Calculated properties

formula	space group	method	remark	result
NiZn2Al6	P-62m, #189	DFT-r2SCAN	-	real part of the dielectric function at 633 nm -20; dielectric loss factor ε″ at 633 nm wavelength 43
Na2MnSnI6	R3, #146	r²SCAN+U+rVV10	-	effective mass of electrons 1.50 m_0
PbVSbO6	P312, #149	r²SCAN shifted to the HSE06 gap	-	calculated absorption threshold measured from the band-gap energy 0.69 eV; threshold energy for direct absorption of 10 per micrometer 2.64 eV; direct absorption coefficient at 589 nm 0.30 per μm; theoretical maximum power conversion efficiency of a 0.5 μm thick solar cell from direct absorption 15.1 %
BaIn2Sb	P4mm, #99	r²SCAN+rVV10	-	principal EFG component Vzz at the Ba site 1.19 ×10²¹ V/m²; Ba quadrupolar asymmetry parameter ηQ 0.00; modulus of the barium nuclear quadrupole coupling e²Qq/h 6.77 MHz; highest pure quadrupole resonance frequency of barium 3.39 MHz; principal EFG component Vzz at the In site 5.33 ×10²¹ V/m²; In quadrupolar asymmetry parameter ηQ 0.01
KMgPO4	P21/c	DFT-r2SCAN	-	elastic stiffness constant C44 32.3 GPa; elastic stiffness constant C55 20.6 GPa; elastic stiffness constant C66 21.8 GPa; elastic stiffness constant C15 1.3 GPa; elastic stiffness constant C25 3.6 GPa; elastic stiffness constant C35 -1.2 GPa
ReIr2	Cmcm, #63	DFT-r2SCAN	-	mean Bader effective charge QB of Re 0.68 e; mean Bader effective charge QB of Ir -0.34 e
ScSeO4	Pc	r²SCAN shifted to the HSE06 gap	-	static refractive index n(0) 1.84; high-frequency dielectric constant 3.40; refractive index n (λ = 589 nm) 1.88; birefringence in the long-wavelength limit 0.032; birefringence (λ = 589 nm) 0.036; Vd 36
BaGeF4	P4/nmm, #129	DFT-HSE06	-	calculated E_gap 5.15 eV
KLiPuSe3	Cmcm, #63	r²SCAN+rVV10	-	electron effective mass for density of states calculations 10 m_0; effective conduction band density of states (300 K) 8e+20 cm^-3; energy separation to the next conduction band of the same spin 0.00 eV; hole effective mass mh* 1.6 m_0; hole DOS mass mdh 3.5 m_0; VB effective density of states at 300 K 1.6e+20 cm^-3
RbCmSe2	R-3m, #166	r²SCAN+rVV10 shifted to the HSE06 gap	-	static refractive index n(0) 2.33; high-frequency dielectric constant 5.42; refractive index n (λ = 589 nm) 2.50; birefringence in the long-wavelength limit 0.154; birefringence (λ = 589 nm) 0.236; Vd 8.7
Hf2NbIr	P4/mmm	DFT-r2SCAN	-	average Bader volume per Hf atom 14.7 Å³; average Bader volume per Nb atom 21.1 Å³; average Bader volume per Ir atom 23.6 Å³
ZrNbB3	Cmcm, #63	DFT-r2SCAN	-	ε2 at 3 eV excluding the intraband (Drude) term 15; ε2 at 5 eV excluding the intraband (Drude) term 10
BiInS2	P2, #3	r²SCAN+rVV10	-	ε2 at 0.5 eV excluding the intraband (Drude) term 2.3; ε2 at 0.75 eV excluding the intraband (Drude) term 3.5; ε2 at 1 eV excluding the intraband (Drude) term 26; ε2 at 1.25 eV excluding the intraband (Drude) term 12; ε2 at 1.5 eV excluding the intraband (Drude) term 6.0; ε2 at 2 eV excluding the intraband (Drude) term 4.9
CaCrO3	C2/c, #15	r²SCAN+U	-	volume 10.5 A^3/atom
AgF3	P6_122, #178	DFT-r2SCAN	-	in-plane (ab) electron effective mass 2.0 m_0; electron effective mass along the c axis 1.2 m_0
Ag3RhF8	C222, #21	DFT-r2SCAN	-	unscreened plasma frequency 0.54 eV; √⟨v_F²⟩ 0.98 ×10⁵ m/s; product of resistivity and mean free path 191 ×10⁻¹⁶ Ω m²; minimum plasma energy ħω_p 0.16 eV; highest plasma frequency ωp in any direction 0.75 eV; ρλ product along the best axis 98.1 ×10⁻¹⁶ Ω m²
SrPt3In2	P6/mmm, #191	DFT-r2SCAN	-	ε2 at 3 eV excluding the intraband (Drude) term 4.8; ε2 at 5 eV excluding the intraband (Drude) term 5.9
Pd7Cu2	C2/m	DFT-r2SCAN	metallic, and in good metals electrons carry most of the heat	B/G 3.41; longitudinal sound velocity vL 4.69 km/s; transverse speed of sound 2.15 km/s; average speed of sound 2.43 km/s; Debye temperature 298 K; theoretical minimum κL 0.85 W/(m·K)
CsAgYBr6	C2	r²SCAN+rVV10	-	electron effective mass for density of states calculations 7.4 m_0; effective conduction band density of states (300 K) 5e+20 cm^-3; energy separation to the next conduction band of the same spin 3.69 eV; hole effective mass mh* 21 m_0; hole DOS mass mdh 8.9 m_0; VB effective density of states at 300 K 6.7e+20 cm^-3
BaAs2	Pc, #7	r²SCAN+rVV10 shifted to the HSE06 gap	-	refractive index along a* (λ = 589 nm) 3.43; nb(589 nm) 4.03; c-axis refractive index at 589 nm 4.10
Rb2CeY2S6	C2/m, #12	r²SCAN+rVV10	-	principal EFG component Vzz at the Y site 2.55 ×10²¹ V/m²; Y quadrupolar asymmetry parameter ηQ 0.11
CsSm2CuSe4	Cmcm, #63	r²SCAN+rVV10	4f levels left out	calculated E_gap 0.99 eV
Pd4Pt2Bi	C2/m	DFT-r2SCAN	-	elastic stiffness constant C44 37.2 GPa; elastic stiffness constant C55 30.8 GPa; elastic stiffness constant C66 56.6 GPa; elastic stiffness constant C15 -29.8 GPa; elastic stiffness constant C25 8.4 GPa; elastic stiffness constant C35 11.3 GPa
FeRh2Ir	Cm, #8	DFT-r2SCAN	-	principal EFG component Vzz at the Fe site 1.20 ×10²¹ V/m²; Fe quadrupolar asymmetry parameter ηQ 0.69